Calculated properties

InGaZnO$_4$ in a low-density amorphous state at 5.53 g/cm³, O atom (neighbours Zn at 1.88 Å (which has 4 O), In at 2.06 Å (5 O), In at 2.13 Å (6 O); 3.4 Å from the defect) at an O vacancy (charge +1; the missing O was bonded to 2 In and 1 Ga; nearest metals Ga at 1.3 Å, In at 1.9 Å, In at 2.7 Å, Ga at 3.3 Å and Zn at 3.6 Å)
functional: LAK on r2SCAN geometries
remark: not checked against measurements; a learned potential made the glass; this form is never the stable one in HSE06
isotropic ¹⁷O hyperfine coupling: -31.5 MHz
principal ¹⁷O hyperfine value (smallest in size): -22.0 MHz
principal ¹⁷O hyperfine value (middle in size): -22.1 MHz
principal ¹⁷O hyperfine value (largest in size): -50.3 MHz